Simulation summary

HSE06@PBE run on AsBiN2Sr6 (Fm-3m, cubic) finished: calculated energy band gap = 1.31 eV
LDA run on CoNiSi2 (P4/mmm), -2.4% biaxial strain in the (100) plane finished: calculated energy band gap = 0.00 eV
HSE06 run on Zn2SeTe (Cm) finished: calculated energy band gap = 1.82 eV [observed: ZnSe0.5Te0.5 (alloy, F-43m): band gap 2.3 eV]
HSE06 run on SnGeSi6 (R3m), at 3 GPa finished: calculated energy band gap = 0.77 eV